Calculated properties

1. Hf6Ga2N (P-3m1): rev-vdW-DF2 (remark: doubtful: it includes the strain energy of another functional's geometry) ΔH_f -0.63 eV/atom
2. VNi5 (C2/m): DFT (r2SCAN) ΔH_f -0.13 eV/atom
3. OsGe (P2_13): WC (remark: doubtful: it includes the strain energy of another functional's geometry) ΔH_f 0.08 eV/atom
4. InGaPAs (Pmm2): DFT (r2SCAN) ΔH_f -0.41 eV/atom
5. Sn2OFBr (Cmme): r2SCAN+D3(BJ)-ATM ΔH_f -1.59 eV/atom
6. Au7Ag3 (C2/m): PET-MAD-S 1.6 (machine-learned potential) ΔH_f -0.03 eV/atom
7. lanthanum monoxide (I-43m): r2SCAN+D3(BJ)-ATM ΔH_f -3.00 eV/atom
8. Y3CBi (P6_3/mmc): hybrid DFT (HSE06) (remark: doubtful: it includes the strain energy of another functional's geometry) ΔH_f -0.65 eV/atom
9. WPtAu (P4/nmm): r2SCAN+SOC ΔH_f -0.10 eV/atom
10. TaNb2Mo5C8 (Pm): PET-OMAD-S (machine-learned potential) ΔH_f -0.27 eV/atom
11. Ta2Nb2Mn (I4/mmm): vdW-DF-cx (remark: doubtful: it includes the strain energy of another functional's geometry) ΔH_f -0.07 eV/atom
12. LaIr4B4 (P42/n): MS0 (remark: doubtful: it includes the strain energy of another functional's geometry) ΔH_f -0.46 eV/atom
13. Ru3GaAl2 (Cmmm): DFT (PBEsol) ΔH_f -0.53 eV/atom
14. InAlS2Se (Cmc21): DFT (LDA) (remark: doubtful: it includes the strain energy of another functional's geometry) ΔH_f -0.83 eV/atom
15. CaAl2Te4 (P4/nbm): r2SCAN+D4 (remark: doubtful: it includes the strain energy of another functional's geometry) ΔH_f -0.92 eV/atom
16. HfTi4N5 (I4/mmm): MACE-MPA-0 (machine-learned potential) ΔH_f -1.78 eV/atom